Calculated properties

Formula & Symmetry & System & Method & Result \\
\hline
tetragonal BaCu$_2$Sb$_2$ & I4/mmm, #139 & Sb-121 Mossbauer data & r2SCAN & average isomer shift relative to InSb 0.38 mm/s \\
orthorhombic SrNi$_2$Zn$_2$ & Fddd, #70 & - & r2SCAN & ε$_2$ at 3 eV excluding the intraband (Drude) term 9.1; ε$_2$ at 5 eV excluding the intraband (Drude) term 3.7 \\
BaPdAl2 & Cmcm & - & r2SCAN & energy width ΔE of the hyperbolic window 0.00 eV; average imaginary part of the interband relative permittivity (800–2500 nm) 30 \\
TlNpSnSe3 & P21/m & - & r²SCAN+rVV10 & formation enthalpy -1.0 eV/atom \\
monoclinic K$_4$Ti$_2$(O$_2$)$_2$F$_8$·H$_2$O & C2/c, #15 & - & r²SCAN with spin–orbit coupling & valence-band spin splitting 0.00 meV; linear-in-k valence-band spin-splitting parameter 0.00 eV Å; spin splitting Δ$_{CB}$ 0.00 meV; conduction-band spin-splitting coefficient α 0.00 eV Å \\
monoclinic Ba$_6$YCu$_3$O$_{11}$ & Cm, #8 & - & r2SCAN & volume 17 Å^3/atom \\
triclinic CuPuF$_6$ & P$\bar{1}$, #2 & - & r2SCAN & effective mass of holes at 10° to the bc-plane normal 1.7 m₀; hole mass m$_h$ at 7° off the b-axis 8.2 m₀; hole effective mass m$_h$* at 9° from [001] 9.5 m₀ \\
rhombohedral Sc$_4$MgIr$_3$ & R$\bar{3}$m, #166 & - & r2SCAN & shortest Sc–Ir distance 2.74 Å; shortest Sc–Mg distance 2.86 Å \\
monoclinic C$_7$H$_3$Br$_2$NO$_5$ & P2$_1$/c, #14 & - & r²SCAN+rVV10 & number of electrons in occupied 2p states per N atom 1.8; DOS-weighted average of E − E$_{VBM}$ over occupied N 2p states -8.34 eV; number of electrons in occupied 4p states per Br atom 5.0; DOS-weighted average of E − E$_{VBM}$ over occupied Br 4p states -2.31 eV \\
orthorhombic Li$_2$AcReN$_4$ & Pmn2$_1$, #31 & - & r²SCAN shifted to the HSE06 gap & n(0) 2.45; ε$_∞$ 5.99; real part of the complex refractive index at 589 nm 2.58; optical anisotropy Δn in the long-wavelength limit 0.061; birefringence at 589 nm 0.079; Abbe coefficient 15 \\
monoclinic Y$_6$Bi$_2$SbSe$_3$ & C2/m, #12 & - & r²SCAN+rVV10 & ε$_2$ at 0.5 eV excluding the intraband (Drude) term 20; ε$_2$ at 0.75 eV excluding the intraband (Drude) term 11; ε$_2$ at 1 eV excluding the intraband (Drude) term 5.5; ε$_2$ at 1.25 eV excluding the intraband (Drude) term 5.7; ε$_2$ at 1.5 eV excluding the intraband (Drude) term 5.4; ε$_2$ at 2 eV excluding the intraband (Drude) term 6.4 \\
Sr2ScTeO6 & R-3 & - & r2SCAN & magnetic moment per atom 0.0 μB/atom \\